Simulation summary

1. gaseous MnS2, name: manganese disulfide: ωB97M-V//ωB97X-D3(BJ) (remark: not checked against measurements; spin-contaminated) VIE 9.29 eV, vertical first electron affinity 2.97 eV, adiabatic electron affinity E$_{ea}$ 2.99 eV, first VDE of the corresponding monoanion 3.03 eV
2. gaseous Ti(C5Me5)(OMe)3, name: trimethoxo(pentamethylcyclopentadienyl)titanium: ωB97M-V//ωB97X-D3(BJ) (remark: not checked against measurements) VIE 7.76 eV, adiabatic ionization potential 7.06 eV, adiabatic electron affinity E$_{ea}$ 0.57 eV, first VDE of the corresponding monoanion 1.11 eV
3. gaseous GeMe3(SMe), name: (methanethiolato)trimethylgermane: ωB97M-V//ωB97X-D3(BJ) (remark: not checked against measurements) VIE 8.46 eV, adiabatic ionization potential 8.17 eV
4. gaseous MgH(vinyl), name: hydrido(vinyl)magnesium: CCSD(T)//ωB97X-D3(BJ) (remark: not checked against measurements) VIE 9.29 eV, adiabatic ionization potential 8.62 eV, adiabatic electron affinity E$_{ea}$ 0.19 eV, first VDE of the corresponding monoanion 0.69 eV
5. gaseous TaCl4(OSiMe3), name: tetrachloro(trimethylsiloxo)tantalum: PBE0-D3(BJ)//ωB97X-D3(BJ) (remark: not checked against measurements) VIE 10.13 eV, adiabatic ionisation potential (AIP) for forming the cation as weakly bound fragments 9.21 eV, vertical first electron affinity 1.74 eV, adiabatic electron affinity E$_{ea}$ 2.03 eV, first VDE of the corresponding monoanion 2.42 eV
6. gaseous PdOCl, name: chlorooxopalladium: PBE0-D3(BJ)//ωB97X-D3(BJ) (remark: not checked against measurements) VIE 10.65 eV, adiabatic ionization potential 10.64 eV, vertical first electron affinity 3.11 eV, adiabatic electron affinity E$_{ea}$ 3.17 eV, first VDE of the corresponding monoanion 3.24 eV
7. gaseous Ir(NH2)3, name: triamidoiridium: B2GP-PLYP-D3(BJ)//ωB97X-D3(BJ) (remark: not checked against measurements) VIE 7.65 eV, adiabatic ionization potential 7.68 eV, adiabatic electron affinity E$_{ea}$ -0.09 eV, first VDE of the corresponding monoanion 1.15 eV
8. gaseous SnH2Cl2, name: dichlorodihydridotin: B2GP-PLYP-D3(BJ)//ωB97X-D3(BJ) (remark: not checked against measurements) VIE 11.22 eV, adiabatic ionization potential 10.64 eV, adiabatic electron affinity E$_{ea}$ 1.36 eV, first VDE of the corresponding monoanion 3.07 eV
9. gaseous MnCp2, name: bis(cyclopentadienyl)manganese: PBE0-D3(BJ)//ωB97X-D3(BJ) (remark: a ground state's spin is unsure) VIE 5.90 eV, adiabatic ionization potential 5.92 eV
10. gaseous AsH2I, name: iodoarsine: CCSD(T)//ωB97X-D3(BJ) VIE 9.27 eV
11. gaseous AsO2Cl, name: chlorodioxoarsenic: PBE0-D3(BJ)//ωB97X-D3(BJ) (remark: not checked against measurements) VIE 11.89 eV, adiabatic ionization potential 11.43 eV, vertical first electron affinity 1.42 eV, adiabatic electron affinity E$_{ea}$ 3.05 eV, first VDE of the corresponding monoanion 4.09 eV
12. gaseous InOBr, name: bromooxoindium: CCSD(T)//ωB97X-D3(BJ) (remark: not checked against measurements) VIE 9.67 eV, adiabatic ionization potential with rearrangement of the cation 8.79 eV, vertical first electron affinity 1.05 eV, adiabatic electron affinity E$_{ea}$ 2.04 eV, first VDE of the corresponding monoanion 3.23 eV
13. gaseous GeOCl, name: chlorooxogermanium: B2GP-PLYP-D3(BJ)//ωB97X-D3(BJ) (remark: not checked against measurements) VIE 10.57 eV, adiabatic ionization potential 9.15 eV, vertical first electron affinity 3.28 eV, adiabatic electron affinity E$_{ea}$ 3.71 eV, first VDE of the corresponding monoanion 4.12 eV
14. gaseous Rh(Me-amd), name: (N,N'-dimethylacetamidinato)rhodium: ωB97M-V//ωB97X-D3(BJ) (remark: not checked against measurements; a ground state's spin is unsure) VIE 6.40 eV, adiabatic ionization potential 6.29 eV, adiabatic electron affinity E$_{ea}$ 0.26 eV, first VDE of the corresponding monoanion 0.41 eV
15. gaseous Sn(OH)(Me-amd), name: (N,N'-dimethylacetamidinato)(hydroxo)tin: PBE0-D3(BJ)//ωB97X-D3(BJ) (remark: not checked against measurements) VIE 7.79 eV, adiabatic ionization potential 7.30 eV, adiabatic electron affinity including structural rearrangement of the anion 0.25 eV, vertical detachment energy of the rearranged anion 1.31 eV
16. gaseous Ir(Me-amd)2, name: bis(N,N'-dimethylacetamidinato)iridium: ωB97M-V//ωB97X-D3(BJ) (remark: not checked against measurements) VIE 6.11 eV